First-principles data

When the 193Ir Mössbauer spectrum of CrNi2Ir [P4/mmm] is calculated with r2SCAN meta-GGA, the isomer shift against Ir metal (Ir) is 1.22 mm/s.
We ran r2SCAN meta-GGA on the 193Ir Mössbauer parameters of IrRu₅V₂ [Amm2, no. 38] and found that its isomer shift against Ir metal (Ir) is 1.37 mm/s.